Calculated properties

compound	symmetry	case	method	result	measured
Pt$_{3}$RhSr$_{2}$Zn$_{4}$	P$\bar{4}$m2	-	DFT (r2SCAN)	R(450 nm) 52 %; R(550 nm) 58 %; R(633 nm) 62 %; R(650 nm) 62 %	-
Mn$_{5}$O$_{12}$Ti	C2/m	-	r2SCAN+U+rVV10 shifted to the HSE06 gap	threshold energy for direct absorption of 1 per micrometer 3.51 eV; theoretical energy difference ΔE (absorption onset minus band gap) 0.29 eV; threshold energy for direct absorption of 10 per micrometer 3.72 eV; direct contribution to the absorption coefficient at 589 nm 0.00 per μm; limiting efficiency of a 0.5-micrometre-thick solar cell based on the direct absorption spectrum 1.1 %	-
C$_{3}$H$_{10}$Cl$_{2}$N$_{2}$O$_{4}$	P$\bar{1}$	-	r2SCAN+rVV10	m$_{e}$* at 7° from b 2.0 mₑ; electron effective mass along a direction 6° from the reciprocal axis c* 2.9 mₑ; conduction-band effective mass at 5° from the a axis 4.5 mₑ	-
B2 lead telluride	-	-	r2SCAN+rVV10	bulk modulus K 46 GPa	bulk modulus = 38.1 GPa (8-coordinate, high-pressure phase)
Al$_{2}$AuNi	P4/mmm	-	DFT (r2SCAN)	interband ε$_{2}$ at 0.5 eV 40; interband ε$_{2}$ at 0.75 eV 17; interband ε$_{2}$ at 1 eV 9.1; interband ε$_{2}$ at 1.25 eV 13; interband ε$_{2}$ at 1.5 eV 24; interband ε$_{2}$ at 2 eV 21	-
Pt$_{3}$YZn$_{2}$	P6/mmm	-	DFT (r2SCAN)	shear modulus 78.1 GPa; Young's modulus (Y) 202 GPa; Poisson's ratio (μ) 0.30; crystal density 12.9 g/cc; bulk modulus (K) 165 GPa; A^U 0.14	-
Au$_{2}$Sb$_{2}$Sr	P2$_{1}$/m	-	r2SCAN+rVV10	Au–Sb nearest-neighbor distance 2.65 Å; Sr–Au nearest-neighbor distance 3.27 Å	-
Ag$_{2}$CuNpO$_{6}$	C2/m	-	r2SCAN+U	density of states at the Fermi energy including spin-orbit interaction 0.30 per eV per atom	-
CaEuTe$_{2}$	R$\bar{3}$m	151Eu nuclear gamma resonance (NGR) spectrum	r2SCAN+rVV10	Eu isomer shift δ (vs. EuF$_{3}$) -12.1 mm/s; e²qQ for Eu -0.49 mm/s; main component V$_{zz}$ of the EFG tensor at Eu -0.39 ×10²¹ V/m²; asymmetry parameter η of the Eu EFG tensor 0.00	-
BaBiIMg	R$\bar{3}$m	-	r2SCAN+rVV10	hull distance 46 meV/atom; cohesive energy of the solid 3.25 eV per atom; crystal density 5.19 g/cc; E$_{form}$ (SOC) -1.213 eV per atom	-
Ca$_{3}$N$_{6}$NbZr$_{2}$	C2/m	-	DFT (r2SCAN)	N_3d(E$_{F}$) of Ca in states/(eV·Ca atom) 0.15; N_4d(E$_{F}$) of Zr in states/(eV·Zr atom) 0.27; N_4d(E$_{F}$) of Nb in states/(eV·Nb atom) 0.55; N_2p(E$_{F}$) of N in states/(eV·N atom) 0.067	-
Ag2Cr3NbS8	C2	-	DFT (r2SCAN)	effective mass of electrons 0.66 mₑ	-
Ni3PdAl4	P4/mmm	-	DFT (r2SCAN)	ratio of absorption cross-section to particle volume for a small sphere suspended in water at wavelengths of 400 to 700 nm 20 μm²/μm³; ratio of absorption cross-section to particle volume for a small sphere suspended in water at wavelengths of 700 to 1350 nm 8.6 μm²/μm³	-
BrLuSe	Pmmn	-	r2SCAN+rVV10	intralayer electron effective mass 0.66 mₑ; electron density-of-states effective mass 1.1 mₑ; effective conduction band density of states (300 K) 2.8e+19 cm^-3; energy difference between the first and second conduction bands 0.00 eV; hole effective mass m$_{p}$* 0.68 mₑ; hole mass m$_{h}$ along the layers 0.45 mₑ	-
PdSe$_{5}$Y$_{6}$	C2/m	-	DFT (r2SCAN)	width of the hyperbolic region 0.00 eV; absorptive part ε$_{2}$ of the interband dielectric function averaged from 800 to 2500 nm 29	-
CuSbSc$_{2}$	Amm2	-	DFT (r2SCAN)	abs(m$_{spin}$) on Sc (SOC) 0.17 μ_B; total spin moment (SOC included) 0.69 μB per formula unit	-